Computed values

[r²SCAN] hexagonal Ru in P6_3/mmc, substitutional Al-P pair (both on Ru sites), supercell of 96 sites, relaxed pair distance 5.00 Å, unrelaxed 5.06 Å, 1 shared host neighbour (remark: this method missed its lab check on indium's pairs in Cu and Ag; the interaction reaches far, so further shells and periodic images may matter): binding energy (positive for attraction) = 0.099 eV
[RPBE on rescaled r²SCAN geometries] NiAl in Pm-3m, Mn-O pair (Mn on Al's site and O off-centre on a vacant Ni site), CsCl type structure, 108-site supercell, 4.52 Å apart, on lattice sites 4.75 Å apart, sharing no host neighbours, O beside 4 Al and 1 Ni (remark: not checked against measurements; may include binding to the vacancy beside O): binding energy (positive for attraction) = 0.010 eV
[r²SCAN] Rh in Fm-3m, N-N pair (interstitial N), 108-site supercell, 2.88 Å apart, sharing 2 host neighbours, each N beside 6 Rh (remark: not checked against measurements): binding energy (positive for attraction) = -0.207 eV
[rev-vdW-DF2 on r²SCAN+rVV10 geometries] lone P atom on free-standing monolayer h-BN with a hexagonal hole made by removing the six atoms of one ring (remark: barely checked against measurements): adsorption energy at the most favorable site (isolated-atom reference, positive if exothermic) = 5.66 eV, ΔE_trap at the deepest site (relative to a pristine-sheet adatom, negative if trapped) = -5.50 eV
[r²SCAN] cubic Cu in Fm-3m, Rh_Cu-H_i pair, 4.00 Å pair in a 108-site cell, 1 host atom common to both first shells, H–Cu coordination number 6 (remark: not checked against measurements): binding energy (positive for attraction) = 0.027 eV
[RPBE on rescaled r²SCAN geometries] cubic Mo in Im-3m, substitutional Ru-S pair (both on Mo sites), supercell of 108 sites, pair distance 3.27 Å, ideal sites 3.15 Å apart, 4 shared host neighbours (remark: the same calculation in r2SCAN missed its lab check on indium's pairs in Cu and Ag): binding energy (positive for attraction) = 0.306 eV
[r²SCAN+rVV10] one Ca atom on free-standing pristine monolayer InSe (remark: this method missed its lab check; may not be converged; a lower state that displaces an atom of the sheet isn't counted): binding energy at the most stable site, relative to the free atom (positive = bound) = 1.42 eV, energy at the most stable site relative to bulk Ca = 0.82 eV
[HSE06-D3(BJ) on r²SCAN+rVV10 geometries] one O atom on free-standing graphene with a single C vacancy whose 3 rim atoms are replaced by N (remark: barely checked against measurements): adsorption energy at the most favorable site (isolated-atom reference, positive if exothermic) = 2.68 eV, E(adsorbed) − E(sheet) − ½E(O2), deepest site = 0.00 eV, ΔE_trap at the deepest site (relative to a pristine-sheet adatom, negative if trapped) = -1.08 eV
[RPBE on r²SCAN+rVV10 geometries] one Hf atom on free-standing monolayer 1T-TiS2 with two S vacancies, one in each face and as close as they can be (remark: the same calculation in r2SCAN+rVV10 missed its lab check; the empty opening is metastable; at its deepest site the atom has taken the place of one Ti, which it pushed off; a lower state that displaces an atom of the sheet isn't counted): binding energy at the most stable site, relative to the free atom (positive = bound) = 6.47 eV, energy of the most strongly bound site measured from the adatom state on the pristine sheet = -0.47 eV
[RPBE on rescaled r²SCAN geometries] cubic Al in Fm-3m, Mn_Al–F_Al pair (with F off-center), 108-site supercell, pair separation 3.51 Å, lattice-site separation 4.88 Å, 2 common host neighbors, F coordinated by 3 Al (remark: the same calculation in r2SCAN missed its lab check on indium's pairs in Cu and Ag; may include binding to the vacancy beside F; may not be converged with the k-mesh): binding energy (positive for attraction) = 0.035 eV
[RPBE on rescaled r²SCAN geometries] orthorhombic NiSi in Pnma, As_Si-H_i pair, MnP-type structure, 96-site supercell, separation 2.61 Å, 2 shared host neighbours, H with 3 Ni and 2 Si neighbours (remark: not checked against measurements): binding energy (positive for attraction) = -0.034 eV
[HSE06-D3(BJ) on r²SCAN+rVV10 geometries] one O atom on free-standing monolayer H-phase MoS2 with the closest cross-face pair of S vacancies (remark: barely checked against measurements): adsorption energy at the most favorable site (isolated-atom reference, positive if exothermic) = 6.88 eV, E(adsorbed) − E(sheet) − ½E(O2), deepest site = -4.20 eV, ΔE_trap at the deepest site (relative to a pristine-sheet adatom, negative if trapped) = -3.67 eV
[HSE06-D3(BJ) on r²SCAN+rVV10 geometries] one P atom on free-standing monolayer 1H-MoS2 with O in place of one S of the upper face (remark: barely checked against measurements; a lower state that displaces an atom of the sheet isn't counted): adsorption energy at the most favorable site (isolated-atom reference, positive if exothermic) = 1.38 eV, ΔE_trap at the deepest site (relative to a pristine-sheet adatom, negative if trapped) = -0.51 eV
[HSE06-D3(BJ) on r²SCAN+rVV10 geometries] one S atom on free-standing graphene with a four-atom hole (one C and its three neighbours) (remark: barely checked against measurements): adsorption energy at the most favorable site (isolated-atom reference, positive if exothermic) = 5.25 eV, ΔE_trap at the deepest site (relative to a pristine-sheet adatom, negative if trapped) = -4.72 eV
[r²SCAN] cubic RuAl in Pm-3m, interstitial H paired with interstitial O, CsCl structure type, 108 lattice sites, pair separation 3.12 Å, no common host nearest neighbours, H with 2 Ru and 2 Al nearest neighbours, O with 2 Al and 3 Ru (remark: not checked against measurements): binding energy (positive for attraction) = -0.093 eV
[r²SCAN] cubic Ir in Fm-3m, Mn_Ir-N_i pair, 4.22 Å pair in a 108-site cell, 1 host atom common to both first shells, N–Ir coordination number 4 (remark: not checked against measurements; the functionals find different magnetic states): binding energy (positive for attraction) = 0.057 eV
[rev-vdW-DF2 on r²SCAN+rVV10 geometries] free-standing monolayer h-BN with a four-atom hole (one N and its three neighbours) whose 6 rim atoms are O-substituted, plus one adsorbed Hf atom (remark: the same calculation in r2SCAN+rVV10 missed its lab check): binding energy at the most stable site, relative to the free atom (positive = bound) = 1.37 eV, transition-state energy relative to the isolated atom, for passage through the sheet = -0.96 eV, energy of the most strongly bound site measured from the adatom state on the pristine sheet = -0.60 eV, energy of the penetration transition state referenced to the adatom on the pristine sheet = -0.19 eV
[rev-vdW-DF2 on r²SCAN+rVV10 geometries] one Hf atom on free-standing pristine monolayer 1T-SnS2 (remark: the same calculation in r2SCAN+rVV10 missed its lab check; may not be converged; a lower state that displaces an atom of the sheet isn't counted): binding energy at the most stable site, relative to the free atom (positive = bound) = 6.87 eV
[rev-vdW-DF2 on r²SCAN+rVV10 geometries] Re adatom on a free-standing 1H-MoTe2 monolayer containing a single top-layer Te vacancy (remark: the same calculation in r2SCAN+rVV10 missed its lab check): binding energy at the most stable site, relative to the free atom (positive = bound) = 6.07 eV, energy of the most strongly bound site measured from the adatom state on the pristine sheet = -4.54 eV
[RPBE on r²SCAN+rVV10 geometries] single Sr atom on freestanding 1T-PtSe2 monolayer with one Se vacancy in the top Se layer (remark: the same calculation in r2SCAN+rVV10 missed its lab check): binding energy at the most stable site, relative to the free atom (positive = bound) = 3.18 eV, transition-state energy relative to the isolated atom, for passage through the sheet = -0.92 eV, energy of the most strongly bound site measured from the adatom state on the pristine sheet = -1.47 eV, energy of the penetration transition state referenced to the adatom on the pristine sheet = 0.79 eV